DFT (r2SCAN) gives a Ga atom (bonded to 4 O; 3.56 Å from the defect) at interstitial H (charge +1; as a hydroxyl; nearest metals Ga at 2.4 Å, In at 2.7 Å, Zn at 2.9 Å, In at 2.9 Å and Zn at 3.2 Å) in low-density a-InGaZnO4 (ρ = 4.75 g/cm³) (remark: such values missed their lab check; a learned potential made the glass) a quadrupole coupling C_Q of ⁷¹Ga of 14.8 MHz and a field-gradient asymmetry η of 0.39.